Relaxed structures from a DFT study of interstitial H near the interface of amorphous SiO2 on β-Ga2O3(-201)

They can include metastable forms and reference structures, such as a clean host or a free molecule. Learned potentials proposed many of the starting structures, and made any amorphous part.

A periodic cell (Ga120HO312Si66, net moment 1 μB), relaxed in HSE06:
499
Lattice="10.9108 10.5813 0 -10.2616 10.5813 0 0 0 27.0751" pbc="T T T"
Ga -6.489 6.859 0.328
Ga 4.12 6.837 0.4
Ga -2.265 11.217 0.402
Ga 8.358 11.18 0.425
Ga 6.282 8.99 0.593
Ga -0.312 2.902 0.693
Ga 1.758 4.778 0.712
Ga 0.024 13.478 0.679
Ga 2.096 15.355 0.7
O 3.514 5.167 0.835
O -0.463 11.696 0.834
O 3.848 15.759 0.836
O -0.782 1.118 0.858
O -4.765 7.204 0.92
O -2.538 9.433 0.914
O -1.611 6.549 1.049
O 5.806 7.252 0.999
O 8.032 9.432 1
O 1.442 3.038 1.118
O 1.777 13.616 1.12
O -1.294 17.1 1.061
O -8.17 10.918 1.223
O 2.387 10.915 1.216
Ga -4.206 8.865 1.342
O 0.174 8.903 1.262
O 0.499 19.477 1.298
O -7.559 8.018 1.401
O 3.012 8.021 1.38
O -3.304 12.279 1.432
O 7.277 12.255 1.401
O -4.285 4.5 1.474
O -5.441 10.14 1.544
O 5.151 10.116 1.517
O -6.128 12.991 1.504
O 4.458 12.966 1.494
O -3.961 15.135 1.503
O -1.514 3.879 1.593
O -1.172 14.449 1.581
O 0.831 6.001 1.692
O 1.16 16.57 1.678
Ga 4.896 14.677 2.225
Ga -3.147 3.254 2.316
Ga -4.008 6.126 2.343
Ga -1.554 8.492 2.289
Ga -10.114 10.647 2.319
Ga 0.489 10.67 2.298
Ga -4.924 11.826 2.349
Ga 5.666 11.778 2.326
Ga -2.81 13.894 2.345
Ga -5.678 14.697 2.25
Ga 1.471 7.566 2.449
Ga -7.059 9.629 2.427
Ga 3.571 9.601 2.419
Ga -7.773 12.694 2.419
Ga 2.82 12.69 2.425
Ga -3.665 16.779 2.404
Ga 1.772 18.147 2.442
Ga -1.333 19.056 2.375
Ga -0.897 5.484 2.547
Ga -0.564 16.052 2.548
O -3.382 8.028 2.983
O 7.313 7.862 3.203
O 0.784 1.544 3.305
O -8.876 9.334 3.349
O 1.703 9.328 3.333
O -1.057 10.078 3.267
O 9.522 10.066 3.305
O 1.118 12.128 3.308
O 2.975 3.704 3.401
O -5.512 5.703 3.388
O 5.07 5.703 3.412
O -0.547 7.309 3.42
O 3.315 14.279 3.401
O -0.192 17.873 3.419
O -2.63 5.349 3.46
O -6.78 11.344 3.475
O 3.806 11.326 3.459
O -4.473 13.479 3.48
O 6.118 13.474 3.462
O -2.296 15.81 3.464
O -3.885 10.702 3.645
O 6.686 10.703 3.649
O -2.05 2.288 3.66
O 0.135 4.391 3.735
O -6.042 8.557 3.681
O 4.519 8.552 3.7
O -1.715 12.872 3.668
O 0.478 14.968 3.733
O 2.315 6.545 3.794
O 2.645 17.129 3.786
Ga -0.357 2.695 4.208
Ga 1.843 4.831 4.248
Ga 6.22 9.022 4.177
Ga -2.221 11.209 4.182
Ga 8.345 11.205 4.186
Ga -0.024 13.28 4.21
Ga 2.181 15.414 4.243
Ga -6.546 6.894 4.265
Ga 4.036 6.891 4.282
Ga -4.392 9.071 4.268
Ga -9.034 9.423 5.246
Ga 1.55 9.424 5.23
Ga -2.805 5.23 5.303
Ga -0.642 7.325 5.293
Ga -6.842 11.521 5.319
Ga 3.753 11.511 5.304
Ga -4.657 13.661 5.29
Ga 5.929 13.664 5.269
Ga -2.472 15.794 5.305
Ga -0.313 17.899 5.287
O -3.293 3.557 5.867
O -1.114 5.654 5.892
O 1.036 7.774 5.856
O -7.358 9.842 5.856
O 3.217 9.843 5.854
O -5.158 11.986 5.885
O 5.426 11.996 5.876
O -2.97 14.126 5.887
O -0.785 16.23 5.894
O 1.366 18.352 5.86
O -3.993 6.416 6.037
O -1.85 8.511 6.005
O 8.761 8.506 6.023
O 6.033 9.157 6.044
O -10.192 10.62 6.032
O 0.387 10.618 6.02
O -3.664 16.97 6.048
O -0.482 2.813 6.078
O 1.686 4.916 6.109
O -6.727 7.031 6.109
O 3.853 7.022 6.12
O -4.559 9.167 6.088
O -2.36 11.296 6.058
O 8.228 11.301 6.059
O -7.993 12.723 6.101
O 2.599 12.718 6.088
O -0.152 13.393 6.08
O -5.815 14.829 6.103
O 4.776 14.835 6.091
O 2.019 15.495 6.104
Ga -1.187 10.041 7.037
Ga 9.401 10.039 7.041
Ga 0.705 1.563 7.092
Ga -2.282 2.461 7.08
Ga 2.901 3.671 7.13
Ga -0.072 4.548 7.111
Ga -5.526 5.792 7.101
Ga 5.064 5.788 7.107
Ga 2.09 6.671 7.093
Ga -3.38 7.926 7.106
Ga 7.206 7.927 7.073
Ga -6.346 8.802 7.127
Ga 4.253 8.8 7.102
Ga -4.159 10.943 7.135
Ga 6.43 10.93 7.102
Ga 1.037 12.141 7.082
Ga -1.951 13.039 7.085
Ga 3.231 14.248 7.117
Ga 0.257 15.127 7.112
Ga 2.416 17.248 7.089
O -1.082 1.227 8.093
O 3.276 5.413 8.129
O 0.538 6.089 8.124
O -5.135 7.553 8.098
O 5.454 7.553 8.088
O -7.898 8.204 8.11
O 2.692 8.207 8.104
O -2.968 9.68 8.086
O 7.617 9.68 8.075
O -5.728 10.359 8.121
O 4.862 10.357 8.101
O -0.757 11.803 8.09
O 3.606 15.998 8.122
O 0.866 16.668 8.125
O 1.104 3.319 8.166
O -1.633 3.957 8.164
O -3.48 12.457 8.178
O 7.102 12.458 8.161
O 1.435 13.898 8.16
O -1.303 14.535 8.169
O -4.484 4.725 8.326
O -2.333 6.822 8.3
O -0.171 8.958 8.256
O -8.555 11.072 8.336
O 2.03 11.073 8.33
O -4.161 15.303 8.337
O -2.012 17.406 8.296
O 0.156 19.542 8.266
O -6.336 13.196 8.393
O 4.25 13.198 8.386
Ga -0.643 7.284 8.829
Ga -0.321 17.864 8.821
Ga -2.806 5.152 8.906
Ga -9.066 9.393 8.862
Ga 1.522 9.393 8.854
Ga -2.479 15.737 8.901
Ga -6.879 11.528 8.978
Ga 3.712 11.525 8.963
Ga -4.655 13.645 8.972
Ga 5.932 13.645 8.96
Ga -1.231 1.334 9.93
Ga 5.276 7.671 9.945
Ga 7.429 9.819 9.937
Ga -0.906 11.916 9.928
Ga 0.957 3.422 10.039
Ga 3.134 5.521 9.978
Ga -5.312 7.67 9.957
Ga -3.156 9.82 9.952
Ga 1.284 14.003 10.031
Ga 3.459 16.103 9.972
O -3.593 8.094 10.411
O 6.992 8.096 10.409
O -1.436 10.25 10.412
O 9.147 10.25 10.412
O -5.763 5.971 10.474
O 4.822 5.974 10.475
O 0.414 1.773 10.589
O 2.631 3.879 10.622
O 0.739 12.354 10.584
O 2.958 14.461 10.616
O -0.76 7.304 10.684
O -6.394 8.914 10.69
O 4.193 8.912 10.682
O 1.319 9.411 10.69
O -0.434 17.884 10.68
O 1.646 19.995 10.697
O -2.916 5.201 10.782
O 2.037 6.763 10.774
O -4.279 10.943 10.829
O 6.307 10.942 10.818
O -7.112 11.724 10.792
O 3.476 11.722 10.78
O -4.634 13.82 10.828
O 5.956 13.82 10.819
O -2.59 15.781 10.779
O 2.366 17.345 10.773
O -0.22 4.573 10.939
O 0.109 15.153 10.934
O -1.94 12.869 11.26
O 8.646 12.87 11.261
Ga -2.607 7.036 11.605
Ga -0.361 9.168 11.604
Ga -2.28 17.616 11.598
Ga -0.038 19.749 11.601
Ga 0.5 6.182 11.687
Ga -7.884 8.367 11.742
Ga 2.704 8.368 11.734
Ga 0.826 16.763 11.682
Ga -4.522 15.504 11.798
Ga 6.065 15.502 11.799
Ga 4.666 10.449 11.944
Ga -8.771 11.277 11.906
Ga 1.817 11.278 11.898
Ga -1.812 4.137 11.98
Ga -5.921 10.45 11.955
Ga -3.842 12.422 11.978
Ga 6.745 12.419 11.965
Ga -6.721 13.375 12.014
Ga 3.867 13.374 12.006
Ga -1.483 14.719 11.974
O -1.935 8.643 12.461
O 8.653 8.64 12.46
O -4.217 6.471 12.63
O 6.372 6.47 12.629
O 0.122 10.748 12.634
O 10.705 10.747 12.637
O -7.645 10.001 12.686
O 2.942 10.001 12.677
O 4.199 4.416 12.831
O 0.686 7.853 12.833
O -5.503 12.167 12.783
O 5.085 12.166 12.772
O 4.524 14.994 12.829
O 1.014 18.435 12.832
O 1.927 2.305 12.93
O -1.627 5.944 12.947
Ga -1.138 11.989 12.902
Ga 9.447 11.989 12.905
O 2.253 12.886 12.922
O -1.301 16.525 12.942
O 1.415 5.159 13.023
O -6.935 7.281 13.011
O 3.649 7.283 13.01
O 1.742 15.74 13.019
O -4.89 9.372 13.184
O 5.696 9.372 13.177
O -3.293 14.262 13.169
O 7.294 14.265 13.17
O -0.902 3.098 13.341
O -2.774 11.324 13.338
O 7.808 11.323 13.333
O -0.576 13.68 13.338
Ga -3.112 9.512 13.521
Ga 7.474 9.511 13.514
Ga 3.094 5.679 13.573
Ga 3.42 16.257 13.572
Ga 0.837 3.537 13.73
Ga -5.202 7.636 13.718
Ga 5.385 7.636 13.71
Ga 1.164 14.117 13.724
Si -2.193 6.571 14.412
Si -1.868 17.154 14.406
O -3.21 7.851 14.521
Si 0.536 7.877 14.461
O 7.377 7.853 14.518
Si 0.863 18.459 14.46
Si -3.618 3.866 14.82
Si -3.292 14.45 14.818
O 0.834 9.378 14.945
O -0.828 7.214 15.041
O -0.503 17.797 15.037
O 1.164 19.957 14.95
O 1.644 6.866 15.071
O 1.97 17.444 15.065
O -2.812 5.252 15.158
O -2.488 15.836 15.154
O 0.742 4.182 15.444
O -5.761 7.25 15.407
O 4.83 7.246 15.401
O 1.069 14.761 15.44
O -2.629 13.136 15.52
O 7.956 13.131 15.519
O 5.805 14.549 15.498
O -4.78 14.552 15.495
O 3.132 5.159 15.644
O -1.027 10.981 15.633
O 9.563 10.979 15.628
O 3.457 15.738 15.643
Si 1.492 5.494 15.94
Si 1.818 16.074 15.937
Si -10.119 10.444 16.092
Si 0.463 10.443 16.091
O 1.13 1.145 16.291
O 1.452 11.722 16.293
Si 4.165 4.1 16.398
Si -2.186 11.857 16.388
Si 8.408 11.855 16.389
O -7.045 13.382 16.438
O 3.54 13.38 16.439
Si 4.489 14.681 16.403
Si -5.745 8.041 16.764
Si 4.848 8.042 16.755
O -6.695 9.378 16.843
O 3.897 9.38 16.828
O -3.434 10.947 16.891
O 7.165 10.944 16.902
O -4.223 8.495 17.154
O 6.369 8.492 17.151
Si -8.165 12.588 17.293
Si 2.418 12.588 17.291
O 0.933 5.921 17.37
O 0.489 9.559 17.432
O 1.254 16.505 17.364
O 0.818 20.152 17.438
O -1.401 12.317 17.713
O 9.205 12.319 17.705
O 4.481 4.588 17.919
O 4.801 15.167 17.923
O -6.349 7.153 17.999
O 4.24 7.157 17.993
Si -3.861 9.811 18.001
Si 6.73 9.805 18.004
O -2.531 4.151 18.187
O -7.264 11.639 18.21
O 3.319 11.635 18.21
O -2.219 14.737 18.191
O 1.271 2.942 18.334
Si -6.797 10.116 18.291
Si 3.789 10.113 18.276
O 1.589 13.521 18.33
Si 0.161 6.265 18.748
O -1.459 6.418 18.71
Si 0.485 16.855 18.741
O -1.137 17.006 18.702
Si -5.733 5.914 18.809
Si 4.855 5.917 18.798
O -4.133 6.138 18.827
O -5.246 10.146 18.83
O 5.338 10.139 18.823
O -3.81 16.727 18.84
Si -2.168 2.736 18.861
Si 0.978 9.202 18.925
Si -1.861 13.32 18.865
Si 1.302 19.793 18.934
O 7.964 9.538 19.031
O -2.616 9.554 19.015
Si -2.71 5.47 19.108
O 2.566 9.438 19.128
O -8.023 9.451 19.145
Si -2.383 16.059 19.109
O 0.737 7.655 19.282
O 1.059 18.243 19.278
O -3.223 12.793 19.575
O 7.38 12.776 19.56
Si 0.594 3.448 19.724
O 0.529 5.06 19.74
Si 0.908 14.035 19.714
O 0.846 15.646 19.731
O -0.047 10.086 19.832
O -0.588 13.434 19.848
O 0.267 20.672 19.837
O -0.902 2.844 19.853
O 4.276 5.891 20.317
Si -1.6 9.808 20.256
Si 8.984 9.8 20.27
O 4.606 16.471 20.324
O -2.711 4.974 20.647
O -2.377 15.573 20.654
Si 7.254 12.139 21.049
O 1.369 3.061 21.064
O 8.412 11.034 21.121
O -2.15 11.055 21.101
Si -3.327 12.14 21.063
O 1.676 13.647 21.057
O -1.525 8.569 21.297
O -4.766 11.456 21.312
O 5.8 11.459 21.269
O -1.182 19.147 21.317
O -7.273 10.284 21.725
O 3.282 10.284 21.683
Si 4.366 5.561 21.908
Si 4.696 16.17 21.93
Si -3.311 4.352 22.021
Si -2.978 14.936 22.017
Si 4.421 11.413 22.099
O -6.733 12.885 22.139
O 3.831 12.888 22.114
O -2.944 13.324 22.091
O 7.621 13.314 22.084
Si -6.137 11.403 22.17
O -4.545 15.303 22.16
O 6.034 15.295 22.157
Si 2.313 3.325 22.336
O 3.01 4.789 22.34
Si 2.629 13.929 22.319
O 3.331 15.379 22.33
O 0.844 8.803 22.511
O 1.199 19.383 22.527
Si -0.81 8.661 22.753
Si -8.431 9.786 22.813
Si 2.127 9.771 22.767
Si -0.441 19.248 22.762
O 4.51 6.847 22.919
O -6.085 6.863 22.919
O -2.348 4.916 23.174
O -2.051 15.52 23.192
O -9.084 11.176 23.276
O 1.554 11.154 23.321
O -1.295 7.342 23.55
O -1.343 10.005 23.496
O 9.265 9.994 23.522
O 4.819 11.11 23.646
O -0.938 17.925 23.559
O 1.468 3.086 23.72
O -5.756 11.125 23.712
O 1.782 13.669 23.7
O 3.066 9.126 23.935
O -7.543 9.195 24.018
Si -2.333 6.218 24.134
Si -1.972 16.814 24.147
O -3.868 6.638 24.264
O 6.755 6.736 24.29
Si 0.929 1.707 24.398
Si 5.201 7.091 24.366
Si -5.377 7.188 24.377
Si 1.236 12.305 24.389
O -5.064 8.776 24.583
O 5.506 8.812 24.59
Si -6.2 9.891 24.639
Si 4.278 9.956 24.589
O -0.338 12.163 24.709
O -0.645 1.577 24.763
Si -1.283 10.82 24.894
Si 9.33 10.81 24.92
H 6.102 8.928 25.421
O -1.856 5.804 25.599
O -6.306 6.72 25.592
O 4.317 6.751 25.624
O -1.531 16.391 25.613
O -2.579 11.327 25.674
O 8.007 11.278 25.689
O -8.557 11.986 25.796
O 1.988 12.024 25.808
O -0.682 9.685 25.895
O 9.911 9.677 25.935
O -6.503 10.426 26.132
O 4.031 10.466 26.081
O 0.233 7.233 26.302
O -8.802 9.376 26.337
O 1.773 9.393 26.294
O 0.554 17.811 26.325
O 0.126 4.639 26.724
Si 0.351 8.781 26.695
Si -7.997 10.732 26.678
Si 2.535 10.762 26.679
O 0.46 15.209 26.709
Si 0.689 19.355 26.735
Si -0.794 6.041 26.773
Si -0.461 16.612 26.796

A periodic cell (Ga120HO312Si66, charge -1), relaxed in HSE06:
499
Lattice="10.9108 10.5813 0 -10.2616 10.5813 0 0 0 27.0751" pbc="T T T"
Ga -6.471 6.833 0.317
Ga 4.087 6.837 0.325
Ga -0.46 2.854 0.431
Ga -2.279 11.212 0.363
Ga 8.381 11.166 0.387
Ga 1.707 4.778 0.693
Ga -0.005 13.505 0.68
Ga 2.085 15.356 0.709
O 3.476 5.183 0.859
O -4.755 7.19 0.915
O 5.805 7.191 0.934
O -2.542 9.431 0.878
O 8.055 9.387 0.932
O -0.506 11.741 0.874
O 3.839 15.752 0.85
O -0.816 1 1.019
O 1.302 3.043 1.067
O -1.557 6.64 1.067
O 1.747 13.629 1.144
O -1.305 17.103 1.057
O -8.187 10.924 1.202
O 2.432 10.963 1.222
Ga 6.38 8.849 1.343
Ga -4.205 8.861 1.323
O 0.186 8.986 1.274
O 0.501 19.401 1.296
O -7.534 7.996 1.401
O 3.031 8.027 1.399
O -3.348 12.239 1.412
O 7.285 12.233 1.389
O -4.27 4.496 1.486
O -5.454 10.125 1.51
O 5.145 10.129 1.538
O -6.181 12.989 1.465
O 4.451 12.98 1.492
O -3.993 15.074 1.478
O -1.438 3.88 1.648
O -1.212 14.458 1.606
O 1.151 16.562 1.699
O 0.867 5.994 1.788
Ga -1.545 8.46 2.247
Ga -5.744 14.693 2.205
Ga 4.904 14.678 2.235
Ga -3.089 3.243 2.258
Ga 0.439 10.691 2.31
Ga -4.989 11.819 2.332
Ga 5.672 11.819 2.324
Ga -7.86 12.714 2.333
Ga -2.85 13.827 2.308
Ga -1.234 19.05 2.31
Ga -3.998 6.127 2.353
Ga -7.07 9.638 2.398
Ga 3.525 9.639 2.421
Ga -10.143 10.668 2.361
Ga 2.808 12.69 2.417
Ga -3.7 16.696 2.353
Ga 1.801 18.142 2.412
Ga -0.865 5.471 2.529
Ga 1.496 7.569 2.476
Ga -0.588 16.056 2.554
O -3.394 8.041 2.97
O 7.185 8.011 3.002
O -8.887 9.329 3.333
O 1.708 9.342 3.347
O -1.093 10.072 3.266
O 1.099 12.126 3.323
O 0.81 1.529 3.371
O 2.936 3.704 3.363
O -5.516 5.704 3.389
O 5.062 5.694 3.406
O -0.531 7.34 3.433
O 9.526 10.004 3.369
O -6.783 11.352 3.434
O 3.302 14.279 3.406
O -0.25 17.85 3.436
O -2.614 5.399 3.467
O 3.8 11.344 3.475
O -4.505 13.469 3.459
O 6.115 13.47 3.456
O -2.329 15.912 3.469
O -3.924 10.71 3.643
O 6.692 10.702 3.644
O -2.062 2.281 3.676
O -6.063 8.564 3.676
O 4.532 8.566 3.693
O -1.75 12.874 3.669
O 0.447 14.972 3.747
O 0.114 4.428 3.814
O 2.628 17.134 3.791
O 2.329 6.576 3.851
Ga -0.361 2.712 4.176
Ga 1.84 4.849 4.233
Ga -2.255 11.2 4.168
Ga 8.359 11.193 4.188
Ga -0.053 13.279 4.205
Ga 2.16 15.414 4.233
Ga -6.557 6.898 4.253
Ga 4.057 6.899 4.288
Ga -4.408 9.071 4.251
Ga 6.188 9.072 4.267
Ga -9.046 9.427 5.228
Ga 1.55 9.427 5.239
Ga -2.8 5.24 5.294
Ga -0.648 7.335 5.286
Ga -6.858 11.531 5.273
Ga 3.743 11.524 5.314
Ga -4.672 13.665 5.266
Ga 5.931 13.665 5.261
Ga -2.494 15.811 5.306
Ga -0.331 17.904 5.297
O -7.373 9.855 5.841
O -3.299 3.57 5.871
O -1.13 5.68 5.928
O 1.023 7.789 5.884
O 3.219 9.851 5.867
O -5.18 11.996 5.876
O 5.424 11.998 5.884
O -2.987 14.139 5.874
O -0.806 16.234 5.907
O 1.348 18.359 5.859
O -3.999 6.419 6.038
O 6.585 6.417 6.05
O -1.856 8.517 6.013
O 8.731 8.505 6.029
O -10.202 10.613 6.038
O 0.384 10.622 6.028
O -0.492 2.814 6.075
O 1.693 4.925 6.112
O -6.737 7.034 6.101
O 3.863 7.042 6.131
O -4.57 9.17 6.079
O 6.023 9.172 6.093
O -2.375 11.302 6.052
O 8.214 11.299 6.067
O -7.992 12.725 6.098
O 2.589 12.724 6.1
O -0.17 13.395 6.079
O -5.817 14.84 6.096
O 4.774 14.834 6.091
O 2.006 15.499 6.101
Ga -1.198 10.046 7.032
Ga 9.392 10.044 7.043
Ga 0.7 1.567 7.073
Ga -2.277 2.47 7.069
Ga 2.897 3.675 7.116
Ga -0.072 4.55 7.099
Ga -5.529 5.797 7.09
Ga 5.054 5.795 7.112
Ga 2.085 6.673 7.09
Ga -3.387 7.931 7.098
Ga 7.199 7.93 7.114
Ga -6.355 8.812 7.108
Ga 4.237 8.809 7.132
Ga -4.174 10.949 7.118
Ga 6.425 10.952 7.131
Ga 1.023 12.147 7.083
Ga -1.966 13.044 7.074
Ga 3.225 14.258 7.112
Ga 0.246 15.13 7.109
Ga 2.408 17.254 7.078
O -1.091 1.226 8.092
O 3.281 5.422 8.13
O 0.541 6.087 8.136
O -5.146 7.561 8.09
O 5.451 7.562 8.11
O -7.907 8.212 8.099
O 2.683 8.21 8.119
O -2.981 9.689 8.082
O 7.61 9.687 8.095
O -5.738 10.364 8.113
O 4.854 10.37 8.122
O -0.77 11.808 8.089
O 3.598 16.003 8.117
O 0.861 16.671 8.124
O 1.103 3.322 8.16
O -1.632 3.958 8.169
O -3.493 12.465 8.167
O 7.102 12.473 8.17
O 1.422 13.904 8.161
O -1.315 14.534 8.17
O -4.492 4.736 8.33
O -2.345 6.833 8.31
O -0.184 8.967 8.266
O -8.568 11.081 8.333
O 2.019 11.081 8.336
O -4.165 15.311 8.337
O -2.017 17.405 8.315
O 0.143 19.543 8.269
O -6.344 13.207 8.392
O 4.242 13.209 8.39
Ga -0.647 7.285 8.82
Ga -0.321 17.864 8.829
Ga -2.808 5.156 8.898
Ga -9.075 9.399 8.853
Ga 1.51 9.399 8.856
Ga -2.484 15.733 8.91
Ga -6.889 11.536 8.963
Ga 3.699 11.539 8.97
Ga -4.663 13.651 8.966
Ga 5.925 13.657 8.961
Ga -1.235 1.342 9.925
Ga -5.316 7.674 9.946
Ga -3.161 9.824 9.943
Ga -0.913 11.922 9.925
Ga 0.954 3.428 10.028
Ga 3.133 5.527 9.976
Ga 5.275 7.674 9.965
Ga 7.428 9.825 9.955
Ga 1.277 14.008 10.031
Ga 3.453 16.107 9.966
O -3.601 8.101 10.412
O 6.992 8.101 10.424
O -1.443 10.257 10.415
O 9.147 10.259 10.421
O -5.771 5.977 10.473
O 4.82 5.976 10.484
O 0.409 1.781 10.588
O 2.627 3.886 10.62
O 0.732 12.36 10.586
O 2.951 14.467 10.616
O -0.759 7.308 10.68
O -6.396 8.916 10.686
O 4.194 8.917 10.698
O 1.319 9.42 10.695
O -0.436 17.887 10.686
O 1.642 19.997 10.691
O -2.919 5.203 10.778
O 2.042 6.769 10.779
O -4.282 10.946 10.825
O 6.304 10.947 10.833
O -7.115 11.728 10.783
O 3.47 11.729 10.788
O -4.635 13.824 10.826
O 5.947 13.825 10.822
O -2.595 15.784 10.787
O 2.36 17.349 10.769
O -0.22 4.577 10.935
O 0.102 15.158 10.937
O -1.945 12.873 11.261
O 8.642 12.874 11.261
Ga -2.607 7.038 11.597
Ga -0.364 9.172 11.599
Ga -2.28 17.62 11.609
Ga -0.037 19.754 11.604
Ga 0.5 6.186 11.682
Ga -7.886 8.371 11.736
Ga 2.702 8.371 11.745
Ga 0.826 16.765 11.684
Ga -4.522 15.506 11.805
Ga 6.059 15.508 11.795
Ga -5.922 10.453 11.946
Ga -8.772 11.283 11.898
Ga 1.813 11.28 11.898
Ga -1.811 4.14 11.974
Ga 4.666 10.454 11.956
Ga -3.843 12.423 11.972
Ga 6.743 12.429 11.975
Ga -6.722 13.379 12.007
Ga 3.863 13.38 12.007
Ga -1.488 14.721 11.981
O -1.935 8.644 12.457
O 8.655 8.645 12.468
O -4.217 6.473 12.625
O 6.37 6.474 12.638
O 0.119 10.75 12.635
O 10.708 10.751 12.638
O -7.647 10.005 12.678
O 2.939 10.007 12.685
O 4.198 4.416 12.832
O 0.69 7.856 12.83
O -5.505 12.169 12.777
O 5.081 12.173 12.78
O 4.52 15.001 12.83
O 1.016 18.435 12.833
O 1.928 2.308 12.925
O -1.626 5.947 12.941
Ga -1.14 11.991 12.902
Ga 9.448 11.992 12.903
O 2.251 12.889 12.923
O -1.3 16.528 12.948
O 1.417 5.162 13.017
O -6.94 7.285 13.009
O 3.651 7.287 13.021
O 1.741 15.742 13.019
O -4.891 9.375 13.179
O 5.697 9.376 13.19
O -3.288 14.266 13.175
O 7.293 14.265 13.169
O -0.902 3.102 13.337
O -2.777 11.325 13.336
O 7.81 11.327 13.335
O -0.576 13.681 13.339
Ga -3.112 9.513 13.516
Ga 7.476 9.516 13.523
Ga 3.095 5.68 13.574
Ga 3.417 16.264 13.58
Ga 0.839 3.54 13.724
Ga -5.203 7.637 13.708
Ga 5.386 7.639 13.726
Ga 1.164 14.119 13.725
Si -2.189 6.574 14.406
Si -1.864 17.155 14.414
O -3.207 7.853 14.514
Si 0.542 7.878 14.459
O 7.382 7.855 14.525
Si 0.867 18.457 14.461
Si -3.614 3.869 14.819
Si -3.283 14.449 14.825
O 0.846 9.378 14.941
O 1.17 19.955 14.947
O -0.824 7.218 15.035
O -0.498 17.798 15.041
O 1.648 6.862 15.063
O 1.972 17.44 15.066
O -2.806 5.254 15.152
O -2.478 15.835 15.161
O 0.75 4.183 15.438
O -5.75 7.238 15.396
O 4.843 7.246 15.418
O 1.072 14.759 15.439
O -2.617 13.133 15.522
O 7.958 13.133 15.517
O -4.769 14.555 15.5
O 5.81 14.558 15.496
O 3.14 5.161 15.643
O -1.008 10.98 15.632
O 9.569 10.984 15.616
O 3.458 15.74 15.653
Si 1.501 5.493 15.939
Si 1.818 16.071 15.944
Si -10.116 10.445 16.087
Si 0.483 10.442 16.091
O 1.143 1.139 16.277
O 1.471 11.724 16.287
Si 4.174 4.102 16.403
Si -2.163 11.857 16.393
Si 8.416 11.857 16.386
O -7.033 13.38 16.42
O 3.555 13.381 16.44
Si 4.499 14.685 16.408
Si -5.724 8.036 16.752
Si 4.865 8.035 16.779
O -6.678 9.371 16.82
O 3.914 9.371 16.848
O -3.406 10.941 16.897
O 7.176 10.942 16.898
O -4.201 8.49 17.133
O 6.386 8.49 17.169
Si -8.15 12.584 17.276
Si 2.434 12.586 17.292
O 0.945 5.924 17.365
O 0.524 9.556 17.428
O 1.242 16.5 17.365
O 0.81 20.153 17.433
O -1.368 12.32 17.709
O 9.22 12.322 17.695
O 4.48 4.583 17.924
O 4.818 15.171 17.926
O 4.259 7.148 18.013
O -6.323 7.154 17.991
Si -3.84 9.797 17.997
Si 6.747 9.81 18.015
O -2.523 4.141 18.2
O -7.244 11.633 18.187
O 3.334 11.634 18.208
O -2.193 14.728 18.207
O 1.283 2.941 18.307
Si -6.784 10.108 18.268
Si 3.807 10.114 18.293
O 1.605 13.523 18.326
Si 0.181 6.263 18.75
O -1.439 6.411 18.707
O -1.134 16.994 18.735
Si -5.706 5.919 18.809
Si 4.856 5.902 18.829
O -4.106 6.138 18.823
O -5.234 10.129 18.809
O 5.357 10.148 18.832
Si 0.487 16.846 18.754
Si -2.149 2.725 18.867
Si 1 9.202 18.93
Si -1.831 13.309 18.875
O -3.805 16.698 18.865
Si 1.307 19.791 18.925
O -2.602 9.526 19.017
O 7.986 9.556 19.033
Si -2.687 5.464 19.118
O -8.015 9.445 19.112
O 2.585 9.443 19.145
Si -2.376 16.038 19.142
O 0.757 7.654 19.279
O 1.071 18.239 19.267
O 7.416 12.748 19.576
O -3.201 12.766 19.557
Si 0.62 3.44 19.708
O 0.553 5.052 19.731
Si 0.938 14.026 19.724
O 0.867 15.638 19.738
O -0.875 2.837 19.843
O -0.038 10.087 19.818
O 0.286 20.67 19.839
O -0.556 13.417 19.858
O 4.266 5.871 20.335
Si -1.582 9.793 20.257
Si 9.004 9.786 20.282
O 4.641 16.489 20.323
O -2.679 4.981 20.658
O -2.366 15.531 20.678
O 1.408 3.033 21.025
Si -3.337 12.105 21.04
O 1.736 13.637 21.048
O -2.145 11.037 21.093
Si 7.289 12.128 21.078
O 8.442 11.013 21.153
O -1.484 8.575 21.316
O -4.771 11.404 21.256
O 5.832 11.466 21.29
O -1.154 19.086 21.267
O -7.229 10.168 21.69
O 3.315 10.303 21.726
Si 4.365 5.556 21.944
Si 4.729 16.183 21.931
Si -3.275 4.363 22.04
Si -2.992 14.888 22.034
Si -6.132 11.329 22.131
O -6.74 12.805 22.119
O -2.98 13.273 22.083
O 7.662 13.325 22.089
O -4.55 15.275 22.15
Si 4.472 11.406 22.163
O 3.883 12.89 22.161
O 6.07 15.315 22.161
Si 2.328 3.274 22.324
O 3.026 4.732 22.348
Si 2.678 13.93 22.322
O 3.366 15.387 22.31
O 0.876 8.839 22.544
O 1.203 19.318 22.523
Si -0.442 19.123 22.733
Si -0.769 8.695 22.776
Si -8.408 9.708 22.78
Si 2.165 9.811 22.827
O 4.495 6.835 22.931
O -6.078 6.88 22.92
O -2.317 4.94 23.193
O -8.992 11.137 23.185
O -2.048 15.402 23.221
O 1.538 11.206 23.309
O 9.171 9.793 23.523
O -1.311 10.043 23.515
O -0.899 17.764 23.481
O -1.275 7.377 23.561
O 1.44 3.027 23.677
O -5.716 11.051 23.663
O 4.891 11.096 23.686
O 1.821 13.716 23.701
O -7.54 9.151 24.018
O 3.063 9.207 24.018
Si -2.319 6.257 24.14
Si -2 16.741 24.123
O -3.859 6.673 24.212
O 6.745 6.659 24.206
Si 0.862 1.635 24.297
O -0.725 1.431 24.438
Si -5.374 7.179 24.388
Si 5.223 7.168 24.38
Si 1.263 12.354 24.387
O 5.511 8.755 24.638
Si -6.216 9.884 24.642
Si 4.406 9.901 24.642
O -5.091 8.757 24.695
O -0.325 12.272 24.684
Si 9.285 10.714 24.847
Si -1.266 10.93 24.87
O -1.895 5.903 25.634
O -6.29 6.641 25.586
O 4.316 6.665 25.597
O -2.583 11.41 25.639
O -1.57 16.367 25.614
O 8.006 11.204 25.665
O -8.736 11.903 25.754
O 2.005 12.068 25.811
O 9.985 9.697 25.915
O -0.63 9.891 25.942
O -6.556 10.515 26.088
O 4.098 10.518 26.106
H -1.226 2.768 26.189
O 0.169 7.424 26.252
O 1.823 9.456 26.33
O 0.531 17.785 26.299
O -8.757 9.293 26.379
O 0.24 4.911 26.643
Si -0.765 6.182 26.74
Si 0.373 8.927 26.705
Si -8.059 10.726 26.652
Si 2.613 10.818 26.671
O 0.432 15.203 26.726
Si 0.699 19.323 26.723
Si -0.496 16.604 26.777
